Calculated properties

V2Ru3Ge2 (space group R3m) by DFT-r2SCAN -> calculated smallest direct band-gap energy Eg,dir 0.74 eV
cesium lithium gallium phosphide Cs₂LiGaP₂ (space group Ibam) by r2SCAN+rVV10 -> shear modulus G 18 GPa, Young's modulus 43 GPa
intermetallic OsSn (space group P2₁3) by DFT-r2SCAN -> volume per atom 17.4 Å3/atom
Sr7Mn4SnSb4O24 (space group P1) by DFT-HSE06 -> maximum atomic magnetic moment μ_max 3.30 μB, Js 0.37 T, energy by which FM order is favored over the best competing order 2 meV per magnetic atom
Dy2GaSi (space group Amm2) by DFT-r2SCAN (remark: 4f moments left out; the magnetic order is undecided) -> maximum atomic magnetic moment μ_max 0.09 μB, Js 0.00 T, spin polarization ratio at the Fermi energy (absolute value) 0.00 %, energy by which FM order is favored over the best competing order -11 meV per magnetic atom
lithium copper tantalum oxide LiCuTa₂O₆ (space group R3) by DFT-r2SCAN -> compression modulus 173 GPa
matlockite-type SrClF (space group P4/nmm) by r2SCAN+rVV10 -> shear modulus G 30 GPa, Young's modulus 76 GPa
strontium gallium aluminum selenide SrGaAlSe₄ (space group P4/nbm) by DFT-HSE06 -> calculated smallest direct band-gap energy Eg,dir 3.08 eV, calculated Eg^SOC 2.68 eV